We ran hybrid DFT (HSE06) on the point defect Si_N in w-aluminum nitride (net spin 3 μB at charge +2 and 2 μB at charge +1) (remark: the spin is unsure) and found that its total mass-weighted distortion ΔQ (+2/+1) is 1.49 amu^½ Å and its peak atomic displacement for the +2/+1 charge-state pair is 0.14 Å.

We ran B2GP-PLYP-D3(BJ)//ωB97X-D3(BJ) on gaseous W(CO)(PH3)⁻ (doublet, anion of: carbonyl(phosphine)tungsten) and found that its ΔEel(doublet → quartet) is 0.30 eV.

We ran ωB97M-V//ωB97X-D3(BJ) on gaseous FeI2(CO)3 (name: tricarbonyldiiodoiron) (remark: a ground state's spin is unsure) and found that its ΔE(triplet → singlet) excluding zero-point energy is 0.07 eV and its electronic spin-state splitting E_quintet − E_triplet is 0.08 eV.

When the gas-phase reaction TeH(OEt) → TeH + OEt is calculated with PBE0-D3(BJ), the Te-O bond length to the leaving ligand in the reactant is 1.955 Å, the total WMBO to the leaving ligand is 0.82, the relaxed force constant of the dissociating bond is 320 N/m, the net charge on the dissociating ligand in the undissociated reactant from Bader analysis is -0.55 e and the unrelaxed electronic dissociation energy is 235 kJ mol⁻¹.

When a Ga atom (bonded to 4 O; 3.65 Å from the defect) at an O vacancy holding one H (charge +1; as H on metal; the missing O was bonded to 3 In and 1 Ga; nearest metals In at 2.0 Å, Ga at 2.0 Å, In at 2.7 Å, In at 3.3 Å and Ga at 3.6 Å) in amorphous indium gallium zinc oxide with an atomic ratio of In:Ga:Zn = 2:1:1 is calculated with DFT (r2SCAN) (remark: such values missed their lab check; a learned potential made the glass), the ⁷¹Ga quadrupolar coupling constant C_Q is 18.3 MHz and the η (EFG) is 0.88.

We ran r2SCAN ΔSCF on an In atom (neighbours O at 2.06, 2.09, 2.11, 2.17 and 2.18 Å; nearest metal Ga at 2.91 Å; 2.55 Å from the defect) at interstitial H (charge +1; as a hydroxyl; nearest metals In at 2.6 Å, In at 2.6 Å, In at 2.8 Å, Ga at 3.3 Å and In at 3.3 Å) in am-InGaZnO4 (remark: not checked against measurements; a learned potential made the glass; without the cell's charged background, about 0.2 eV higher per unit of positive charge) and found that its ΔBE(In 3d) relative to the In mean in the defect-free film is 0.09 eV.

When a Cl atom (bonded to Si, and to Ru of the surface) of intact adsorbed SiH3Cl on (0001) face of ruthenium with 25% of its hcp hollows filled by oxygen in a 2×2 superstructure (coverage 0.99 per nm²) is calculated with r2SCAN ΔSCF on r2SCAN+rVV10 geometries (remark: not checked against measurements; at best metastable, as a reacted form is lower), the Cl 2p3/2 core-level shift (CLS) from Cl bound to Si in gas-phase SiH3Cl after conversion to the vacuum scale by adding the adsorbate-free surface's work function is -1.04 eV, the initial-state contribution to the Cl 2p3/2 core-level shift relative to Cl bonded to Si in gas-phase SiH3Cl, with the work function of the adsorbate-free surface added is 1.63 eV and the final-state contribution to the Cl 2p3/2 core-level shift relative to Cl bonded to Si in gas-phase SiH3Cl, with the work function of the adsorbate-free surface added is -2.67 eV.

When the elementary step CH3CH(CH)NCH* → CH3CHCH* + HCN* on CoAl(110) with mixed Al/Co termination is calculated with optB88-vdW//rev-vdW-DF2 (remark: the same calculation in rev-vdW-DF2 missed its lab check), the transition-state energy relative to the adsorbed reactant is 0.58 eV.

We ran harmonic transition-state theory on optB88-vdW//rev-vdW-DF2 on the reaction Ti(N(CH3)2)2(NH)Cl* → Ti(N(CH3)2)2NCl* + H* on N/Ti-terminated TiN(100) (remark: the same calculation in rev-vdW-DF2 missed its lab check on barriers) and found that its 200 °C forward rate constant, log10(k/s⁻¹) is -3.8, its 300 °C forward rate constant, log10(k/s⁻¹) is -0.9, its 400 °C forward rate constant, log10(k/s⁻¹) is 1.1 and its base-10 logarithm of the per-site reverse rate constant in s⁻¹ at 300 °C and unit coverages is 5.2.

When an O atom (in OS; bonded to S, and to Ir of the surface) of reacted SOCl2 (split into OS (on Ir) and 2 × Cl (on Ir)) on clean Ir(111) (coverage 0.98 per nm²) is calculated with RPBE ΔSCF on r2SCAN+rVV10 geometries (remark: not checked against measurements; other products may be lower), the O 1s core-level shift (CLS) from O bound to S in gas-phase SOCl2 after conversion to the vacuum scale by adding the adsorbate-free surface's work function is -3.52 eV.

We ran DFT (r2SCAN) on a Ga atom (bonded to 5 O; to 6 O without the defect; 2.25 Å from the defect) at an O vacancy (charge +2; the missing O was bonded to 4 Ga; nearest metals Ga at 2.1 Å, Ga at 2.1 Å, Ga at 2.1 Å, Ga at 2.2 Å and Ga at 3.3 Å) in amorphous In-Ga oxide (In:Ga = 1:2) (remark: such values missed their lab check; a learned potential made the glass) and found that its ⁷¹Ga quadrupolar coupling constant C_Q is -12.2 MHz and its η (EFG) is 0.75.

When the aqueous cleavage of the Si-O bond of Si(OH)3-OGa(OH)2(H2O) (a cluster model of a silicate of Ga) by acid hydrolysis with H3O⁺ (3 further explicit waters, etchant at 1 mol/L, associative path) is calculated with LC-ωPBE-D3(BJ)/SMD//B3LYP-D4 (remark: this method missed its lab check; includes the metal's uptake of water; the metal may hold too few waters; forms with a further bridge, which can be much lower, were left out), the free energy of the pre-reaction complex with respect to the isolated reactants at 25 °C is -5.0 kJ mol⁻¹, the free-energy difference at 25 °C (first intermediate, an adduct, minus separated reactants) is 53.7 kJ mol⁻¹, the Gibbs free energy change from the isolated reactants to the second transition state (hydrogen transfer) at 25 °C is 51.5 kJ mol⁻¹, the second-intermediate free energy referenced to the free reactants (adduct, 25 °C) is 42.2 kJ mol⁻¹, the ΔG(separated reactants → Si-O cleavage TS3) at 25 °C is 49.8 kJ mol⁻¹ and the Gibbs energy ΔG of the post-reactive complex relative to the reactants at infinite separation (25 °C) is 12.2 kJ mol⁻¹.

When vacancy-compensated Sr-doped Pca2₁ Hf0.25Zr0.75O2, Sr on 3.12% of cation sites and vacancies on 1.56% of O sites (stress-free, one quasi-random Zr24Hf7SrO63 cell, single domain, axis 1 the long one and 3 along the polarization as counted from fluorite) is calculated with DFT (r2SCAN) (remark: not checked against measurements), the piezoelectric tensor component d33 is -1.7 pm/V, the piezoelectric tensor component d31 is -3.3 pm/V, the piezoelectric tensor component d32 is -3.3 pm/V, the piezoelectric tensor component d15 is -3.9 pm/V, the piezoelectric tensor component d24 is 7.4 pm/V and the thin-film piezoelectric coefficient d33,f along c, substrate-clamped is -3.74 pm/V.

When the reaction CH3* + O* → CH2* + OH* on Rh(211) is calculated with optB88-vdW//rev-vdW-DF2 (remark: not checked against measurements), the reaction energy E_rxn, non-interacting separate adsorbates is -0.20 eV.

We ran transition-state theory with Eckart tunneling on ωB97M-V//ωB97X-D3(BJ) on the gas-phase addition WOF4 + N2H4 → W(NH2NH)(OH)F4 (remark: not checked against measurements; may be far slower at low pressure) and found that its log10 k at 100 °C (high-pressure limit, k in cm³ molecule⁻¹ s⁻¹) is -20.9, its log10 k at 200 °C (high-pressure limit, k in cm³ molecule⁻¹ s⁻¹) is -19.8, its log10 k at 300 °C (high-pressure limit, k in cm³ molecule⁻¹ s⁻¹) is -19.0 and its log10 k at 400 °C (high-pressure limit, k in cm³ molecule⁻¹ s⁻¹) is -18.3.

We ran DFT-PBEsol on the band of the Ga-N stretch of NH2 bonded to Ga (mixed with the antisymmetric Ga-N stretch of NH bonded to three Ga; skeletal bend at NH bonded to three Ga; 6 modes per cell) on GaN(10-10), with one NH2 on each top Ga and one H on each top N (1.0 nm² cell) and found that its avg. bond length (stretching bonds) is 1.894 Å.

We ran optB88-vdW//rev-vdW-DF2 on the reaction Ta((CH3)3CN)(N(CH3)2)3(NH3)* → Ta((CH3)3CN)(N(CH3)2)3* + NH3* on N-terminated ε-TaN(10-11) (remark: the same calculation in rev-vdW-DF2 missed its lab check) and found that its transition-state energy relative to the adsorbed reactant is 0.31 eV.

When the gas-phase dissociation ReO3(OMe) → ReO2(OMe) + O is calculated with r2SCAN-D4//ωB97X-D3(BJ) (remark: not checked against measurements), the BDE(0 K) is 6.34 eV.

We ran B3LYP-D4/C-PCM on the intermediate in the aqueous cleavage of the Si-O bond of Si(OH)2F-OSiH3 (a cluster model of SiO2) by HF2⁻ with NH4⁺ (3 further explicit waters, etchant at 1 mol/L, its parts already together, associative path; at this point: adduct) and found that its Si-O bond distance (bond to the leaving group) is 1.659 Å.

We ran optB88-vdW//rev-vdW-DF2 on CN(ads) → C(ads) + N(ads) over Al-terminated RuAl (100) (remark: the same calculation in rev-vdW-DF2 missed its lab check) and found that its transition-state energy relative to the adsorbed reactant is 2.04 eV.

We ran RPBE on rescaled r2SCAN geometries on an additional Cl atom in a-Ta4N5 (in one cell, at the most stable site, with nearby atoms Ta 2.38, Ta 2.45, Ta 2.48, N 2.68 Å away, without zero-point energy) (remark: not checked against measurements; a most stable site has a host atom moved to another place, and a lower one may have been missed; a learned potential made the glass) and found that its dissolution energy per atom from gaseous Cl2 at the most stable site is -0.29 eV.

When a free-standing (111) film of 8 cation layers cut from polar orthorhombic (Pca21) HfO2 (polar axis c, with 4 H2O taken up on each face per 45 Å² cell) is calculated with r2SCAN on r2SCAN+rVV10 geometries (remark: not checked against measurements; some molecules are loosely bound and turn easily; sensitive to the arrangement of H), the vacuum level difference between the polar faces (positive minus negative) is -3.19 eV.

When a Si atom (bonded to 4 O at 1.61 to 1.65 Å; 5.5 Å into the amorphous SiO2 from the electrode's outer plane) in a stack of TaN(001)/a-SiO2/TaN(001) stack with 4.0 extra O atoms per nm² is calculated with PBEsol ΔSCF on r2SCAN geometries (remark: atoms' shifts narrowly missed their lab check; one small model of the interface; the shift's zero is unsure by a few tenths of an eV; the frozen core made Si's shifts 12% too large in test molecules), the Si 2p XPS chemical shift referenced to the average binding energy of amorphous SiO2 sites 3 to 5.5 Å from the metal is 0.24 eV, the initial-state term of ΔEB(Si 2p) relative to the mean EB at 3–5.5 Å from the metal in the a-SiO2 is 0.25 eV and the ΔBE(Si 2p) from final-state screening (vs. a-SiO2 average at 3–5.5 Å from the metal) is -0.01 eV.

We ran ωB97M-V//ωB97X-D3(BJ) on the gas-phase dissociation InH(OEt)⁺ → In(OEt) + H⁺ (remark: not checked against measurements) and found that its 0 K dissociation energy is 7.59 eV.

We ran PBEsol ΔSCF on r2SCAN+rVV10 geometries on a Cl atom (bonded to Al of the surface) of the adsorbed product of the step MoCl5 → MoCl4* + Cl* on clean α-Al2O3(0001) surface (coverage 0.73 per nm²) (remark: not checked against measurements; the product may have lower forms) and found that its Cl 2p3/2 core-level shift with respect to H-bound Cl in gaseous HCl is -3.86 eV.

We ran DFT (r2SCAN) on regular Ga-O bond near the a-Al2O3/a-In3GaZn2O8 interface (0.4 Å into the amorphous Al2O3 from interface 1, total charge 0, reaction: Ga-O + NH3 → Ga-NH2 + H-O) (remark: one path at one site in one model; a doubtful saddle; no saddle lies above both ends; the products have a lower arrangement; not checked against measurements) and found that its back-reaction barrier, Eb,rev is 0.00 eV.

When O2 on α-cristobalite SiO2(101) with 2.4 trimethylsiloxy and 2.4 OH groups per nm² (coverage 0.61 per nm², reacted: CH3O2 (with CH3 from the surface, on Si)) is calculated with rev-vdW-DF2//r2SCAN+rVV10 (remark: not checked against measurements; one of several forms of this termination; other products may be lower), the E_ads for reactive adsorption from the gas phase (negative if exothermic) is -2.09 eV.

When La,Nb-codoped polar orthorhombic ZrO2 (Pca2₁) with 3.12% La and 3.12% Nb on the cation sites (stress-free, one quasi-random Zr30LaNbO64 cell, uniform polarization reversal with oxygen crossing the cation planes, through Pbcm) is calculated with HSE06 on r2SCAN+rVV10 geometries, the calculated energy gap (at the transition state) is 4.76 eV.

When D022 Ni3V (I4/mmm, tetragonal) is calculated with r2SCAN + Boltzmann transport (remark: this method missed its lab check), the ρa(373 K), phonon-limited is 18.1 μΩ cm, the ρph along the c axis at 373 K is 16.8 μΩ cm and the ρph,avg at 373 K (average over directions) is 17.6 μΩ cm.

We ran rev-vdW-DF2 on the ALD surface step N2H4* + Br* → NH2NH* + HBr* on Mo(110) with 5.3 nm⁻² of preadsorbed Br (1.12 nm² cell) (remark: this method missed its lab check on clean surfaces' barriers; the layer rearranges into a higher form than its reference, and a lower one may exist) and found that its Ea of the reverse step, with the products adsorbed apart as the reference is 0.72 eV.

We ran HSE06 ΔSCF on r2SCAN geometries on an O atom (neighbours In at 2.06 Å (which has 5 O), Zn at 2.07 Å (4 O), In at 2.13 Å (5 O), In at 2.30 Å (6 O); 2.76 Å from the defect) at interstitial H (charge -1; as H on metal; nearest metals Zn at 1.7 Å, Zn at 1.8 Å, In at 2.4 Å, In at 3.2 Å and Ga at 3.2 Å) in amorphous In-Ga-Zn oxide (In:Ga:Zn = 4:2:3) (remark: not checked against measurements; a learned potential made the glass; usually not the lowest form at this charge; includes a lasting rearrangement of the glass; without the cell's charged background, about 0.2 eV higher per unit of positive charge) and found that its ΔBE(O 1s) relative to the O mean in the defect-free film is -0.38 eV.

We ran B2GP-PLYP-D3(BJ)//ωB97X-D3(BJ) on dissociative ionization of gaseous AuH by electron impact to form Au⁺ + H + 2 e⁻ (remark: not checked against measurements) and found that its 0 K thermochemical threshold energy is 12.18 eV.